Computed values

At the AM05 level, LaO<sub>3</sub>Ti (C2/m) shows a density of states within about 0.2 eV of the Fermi level of 0.278 states/eV per atom. According to HSE, the (001) facet of AuNi<sub>6</sub>Zn<sub>5</sub> (P2/m) (6.2 Å thick layer) has a density of states within about 0.2 eV of the Fermi level of 0.323 states/eV per atom. At the OFR2 level, C<sub>3</sub>TaTi<sub>2</sub> (P-3m1) shows a density of states within about 0.2 eV of the Fermi level of 0.258 states/eV per atom. At the GGA-PBEsol level, the (101) surface of CaCo2Sn2 (I4/mmm) (11.7 Å film) shows a density of states within about 0.2 eV of the Fermi level of 0.923 states/eV per atom. At the optB88-vdW level, the (0001) surface of D024 TiPt3 (P63/mmc) (4.5 Å film) shows a density of states within about 0.2 eV of the Fermi level of 1.247 states/eV per atom. At the BLYP level, the (110) surface of RhNiZn2 (Fm-3m) (6.2 Å film) shows a density of states within about 0.2 eV of the Fermi level of 0.603 states/eV per atom. At the MVS level, YbPb (P4/mmm) (remark: doubtful) shows a density of states within about 0.2 eV of the Fermi level of 0.311 states/eV per atom and a mean Fermi velocity of 11.51 10⁵ m/s. At the GGA-PBEsol level, the (100) facet of orthogersdorffite (AsNiS) (8.4 Å thick layer) shows a density of states within about 0.2 eV of the Fermi level of 0.444 states/eV per atom. According to HSE, a (100)-oriented film of AlGa<sub>3</sub>Zr<sub>3</sub> (with a thickness of about 10 Å, orientation given in the ordered crystal's own axes) has a density of states within about 0.2 eV of the Fermi level of 0.331 states/eV per atom. According to r2SCAN+SOC, the (010) facet of monoclinic Pt<sub>3</sub>Si (7.8 Å thick layer) has a density of states within about 0.2 eV of the Fermi level of 0.529 states/eV per atom. According to GGA-PBEsol, the (110) facet of Fe<sub>4</sub>MnV<sub>5</sub> (P4/mmm) (8.0 Å thick layer) has a density of states within about 0.2 eV of the Fermi level of 0.912 states/eV per atom and a largest spin moment on one atom of 0.000 μB. According to r²SCAN, the (11-20) facet of AgCaPdZn (R3m) (4.4 Å thick layer) has a density of states within about 0.2 eV of the Fermi level of 0.363 states/eV per atom. According to BEEF-vdW, SiTi<sub>5</sub> (Cmmm) has a density of states within about 0.2 eV of the Fermi level of 1.215 states/eV per atom. At the r2SCAN+rVV10 level, the (11-20) facet of As<sub>2</sub>Hf<sub>4</sub>PSb (P-6m2) (5.6 Å thick layer) shows a density of states within about 0.2 eV of the Fermi level of 0.376 states/eV per atom. At the HSE level, the (11-20) surface of YAu2In (P63/mmc) (9.4 Å film) shows a density of states within about 0.2 eV of the Fermi level of 0.507 states/eV per atom. According to HSE, the (100) surface of LaRuFeP2 (I-4m2) (9.8 Å film) has a density of states within about 0.2 eV of the Fermi level of 0.381 states/eV per atom. According to LDA, NiCuIn4 (P4/mmm) has a density of states within about 0.2 eV of the Fermi level of 0.361 states/eV per atom. At the r²SCAN level, the (100) surface of Ta6WMo (I4/mmm) (4.6 Å film) (remark: doubtful) shows a density of states within about 0.2 eV of the Fermi level of 1.447 states/eV per atom. According to optPBE-vdW, the (10-11) facet of Ag<sub>3</sub>CuIn<sub>3</sub> (P6<sub>3</sub>/mmc) (7.6 Å thick layer) has a density of states within about 0.2 eV of the Fermi level of 0.434 states/eV per atom. According to vdW-DF2, a (110) film of LiCaCoH6 (about 9 Å thick, with Br for the outermost H) has a density of states within about 0.2 eV of the Fermi level of 0.161 states/eV per atom. According to BEEF-vdW, the (100) facet of CrFe<sub>5</sub>Ni<sub>6</sub> (C2/m) (12.1 Å thick layer) (remark: doubtful) has a density of states within about 0.2 eV of the Fermi level of 0.903 states/eV per atom, a spin polarisation near the Fermi level of -37.42 % and a largest spin moment on one atom of 2.724 μB. At the HISS+SOC level, MoTa (C2/m) shows a density of states within about 0.2 eV of the Fermi level of 0.514 states/eV per atom. At the HSE level, the (101) facet of Ba<sub>3</sub>Mg<sub>2</sub> (P4/mmm) (4.2 Å thick layer) shows a density of states within about 0.2 eV of the Fermi level of 1.464 states/eV per atom. According to GGA-PBEsol, a (311) film of YbAl3 (about 8 Å thick) (remark: doubtful) has a density of states within about 0.2 eV of the Fermi level of 0.841 states/eV per atom. At the r²SCAN level, the (010) facet of BaGe<sub>2</sub>Ru<sub>2</sub> (Fddd) (15.7 Å thick layer) shows a density of states within about 0.2 eV of the Fermi level of 0.514 states/eV per atom. At the r²SCAN level, the (10-10) surface of LaPdSn (P-62m) (6.6 Å film) (remark: doubtful) shows a density of states within about 0.2 eV of the Fermi level of 0.684 states/eV per atom. According to r²SCAN, IrSi<sub>3</sub>U (I4mm) has a density of states within about 0.2 eV of the Fermi level of 0.541 states/eV per atom, a spin polarisation near the Fermi level of 50.53 % and a largest spin moment on one atom of 2.376 μB. At the HSE level, the (110) surface of RuH (Fm-3m) (5.6 Å film) shows a density of states within about 0.2 eV of the Fermi level of 0.380 states/eV per atom. At the AM05 level, the (110) surface of TaW2Mo (Fm-3m) (9.0 Å film) (remark: doubtful) shows a density of states within about 0.2 eV of the Fermi level of 0.687 states/eV per atom. According to HSE, the (100) facet of PdSi<sub>2</sub>Zr<sub>2</sub> (Immm) (5.7 Å thick layer) has a density of states within about 0.2 eV of the Fermi level of 0.451 states/eV per atom. At the r²SCAN level, the (11-20) facet of AlInMg<sub>4</sub>Pt<sub>2</sub> (P-6m2) (4.5 Å thick layer) shows a density of states within about 0.2 eV of the Fermi level of 0.603 states/eV per atom. At the HSE level, the (001) facet of Ni<sub>3</sub>Ti<sub>2</sub> (Cmcm) (8.5 Å thick layer) shows a density of states within about 0.2 eV of the Fermi level of 0.494 states/eV per atom.